Computed values

When Au2 Ga2 Sn1 (P3m1) is calculated with MACE-MPA-0 (machine-learned potential), the formation energy is -0.07 eV/atom.

When Cu1 Ni1 Ru1 (Imm2) (uniaxially strained by +1.6% along [010]) is calculated with PBEsol, the volume is 11.9 Å³/atom.

When Mn3SeO8 (P2) is calculated with r2SCAN (remark: not the ground state; doubtful: the average over energy may be far from the value at the Fermi level itself, and can even change the other way), the density of states within about 0.4 eV of the Fermi level is 0.110 states/eV per atom.

We ran PBEsol on Mg1 Nb1 Ni2 (Fm-3m) and found that its formation energy is -0.13 eV/atom.

When Cr1 Mo1 V8 (C2/m) is calculated with HISS, the density of states within about 0.2 eV of the Fermi level is 1.011 states/eV per atom.

We ran rev-vdW-DF2 on Zr2HfS2Se4 (P3m1) (+1.5% biaxial strain in the (0001) plane, other dimensions held) and found that its median energy of the optical transitions is 2.671 eV, its energy relative to the unstrained cell is 4.575 meV/atom and its mean in-plane stress, positive in tension is 2.058 GPa.

We ran HSE06 on V5RuGe2 (P-4m2) (-1.6% uniaxial strain along [100]) and found that its density of states within about 0.2 eV of the Fermi level is 0.377 states/eV per atom, its energy relative to the unstrained cell is 3.708 meV/atom and its uniaxial stress, positive in tension is -5.894 GPa.

We ran LDA on Bi1 O6 Sb1 Sr2 (C2/m) and found that its calculated smallest direct gap is 2.647 eV.

We ran r²SCAN+rVV10 on ordered WSe0.25Te1.75 (Pm) (uniaxially strained by +1.6% along [100]) and found that its lattice constant a is 6.182 Å, its lattice constant b is 3.504 Å, its lattice constant c is 14.12 Å, its density is 9.273 g/cm³, its mean distance to the nearest neighbour is 2.682 Å and its shortest distance from Te to its first shell of neighbours is 2.719 Å.

When As1 Ca4 Cl1 S2 (I4/mmm) is calculated with PET-OMAD-S (machine-learned potential), the shear modulus (Hill average) is 33.12 GPa, the Young's modulus (Hill average) is 81.73 GPa, the elastic constant C11 is 122.0 GPa, the elastic constant C12 is 20.25 GPa, the elastic constant C13 is 19.92 GPa and the elastic constant C33 is 98.84 GPa.

We ran MACE-MPA-0 (machine-learned potential) on Sr2LuSbO6 (C2/m) and found that its volume is 14.0 Å³/atom.

We ran r2SCAN on As1 Nb6 Sn2 (P-62m) (at the lattice parameters of Hf6Sn2As) and found that its density of states within about 0.2 eV of the Fermi level is 0.846 states/eV per atom.

We ran r2SCAN on Ga6 Ta5 (Cmmm) and found that its density of states within about 0.4 eV of the Fermi level is 0.405 states/eV per atom.

We ran WC on Mo1 Nb1 (C2/m) and found that its density of states within about 0.2 eV of the Fermi level is 0.648 states/eV per atom.

We ran PBEsol on LaGaN2 (P3121) (-3.6% uniaxial strain along [0001]) and found that its energy relative to the unstrained cell is 10.65 meV/atom and its uniaxial stress, positive in tension is -6.422 GPa.

When Cr1 Cs1 H6 Mg1 Rb1 (P3m1) (in the ferromagnetic phase) is calculated with r²SCAN+rVV10, the formation energy is -0.27 eV/atom.

We ran PBE on B2 C2 Mn11 V1 (Amm2) and found that its largest spin moment on one atom is 1.820 μB.

We ran PET-OMat-S (machine-learned potential) on TaCuTe2 (P21/m) and found that its bulk modulus is 70 GPa.

When Ca2 Cs1 Rb1 Sb2 (P4mm) is calculated with PET-OMat-S (machine-learned potential), the shear modulus (Hill average) is 8.85 GPa, the Young's modulus (Hill average) is 22.64 GPa, the elastic constant C11 is 34.47 GPa, the elastic constant C12 is 5.47 GPa, the elastic constant C13 is 11.92 GPa and the elastic constant C33 is 26.53 GPa.

We ran TM on 1T-NbSe2 (P-3m1) (+1.5% shear strain between [0001] and [11-20]) and found that its calculated band gap is 0.00 eV. In the lab, unstrained NbSe2 (2H, P63/mmc) shows a band gap of 0 eV (a metal, no gap).

We ran PBEsol on HgF2 (mercury(II) fluoride) (P4_2/mnm) and found that its mean electron effective mass is 0.39 m_e.

When a sheet of ScGeBiTe4 (+1% biaxial strain in its plane) is calculated with GLLB-SC, the hole mass (harmonic mean over directions) is 0.549 m_e.

When Pd1 Pt2 Se6 (P-31m) (+1.5% [11-20]/[1-100] shear strain) is calculated with r²SCAN+D3(BJ), the mean distance to the nearest neighbour is 2.509 Å, the shortest distance from Pt to its first shell of neighbours is 2.506 Å and the longest distance from Pt to its first shell of neighbours is 2.516 Å.

When MoPt2 (Immm) (+2% biaxial strain in the (010) plane, other dimensions held) is calculated with HSE06, the calculated band gap is 0.00 eV.

When Co3 Ir1 Mo4 (Pmm2) is calculated with PBEsol, the density of states within about 0.2 eV of the Fermi level is 0.921 states/eV per atom.

When Mn2SnPb3 (Fmm2) (-1.2% biaxial strain in the (001) plane) is calculated with PBEsol, the net magnetic moment is 0.95 μB/atom.

When Hf2 Nb1 S8 Zr1 (P3m1) (under an applied pressure of 2 GPa) is calculated with HSE06+D3(BJ), the density of states within about 0.4 eV of the Fermi level is 0.158 states/eV per atom.

When Au1 Pd3 Y2 (P4mm) is calculated with HSE06, the bulk modulus is 103 GPa.

When Au3 In3 Ni4 (P2/m) is calculated with BLYP, the formation energy is 0.05 eV/atom.

We ran HSE06+D3(BJ) on Hf1 Pt1 Sn1 Te6 (P3m1) (under an applied pressure of 3 GPa) and found that its density of states within about 0.2 eV of the Fermi level is 0.230 states/eV per atom.

We ran MACE-MPA-0 (machine-learned potential) on Al7 Ni3 Pt2 Rh2 (P4/mmm) and found that its elastic constant C44 is 98.43 GPa, its Poisson's ratio (Hill average) is 0.358, its longitudinal speed of sound in a polycrystal is 5.535 km/s, its transverse speed of sound in a polycrystal is 2.604 km/s and its elastic Debye temperature is 369.3 K.

We ran PET-OMAD-S (machine-learned potential) on Al2 Mg3 Se6 (R3) and found that its bulk modulus is 32 GPa.